PBEsol predicts that GaIn3P2Sb2 in Cm, #8 has a computed energy gap of 0.00 eV.
mBJ gives ClCs2I3Sr in Immm, #71 (keeping the Cs2CaClI3 lattice) a computed energy gap of 5.30 eV.
revM06 predicts that BaSe4SrTl4 in P2/m, #10 has a computed energy gap of 3.11 eV.
MVS gives CSe2 in Pa-3, #205 (under 2 GPa pressure) a computed energy gap of 2.71 eV.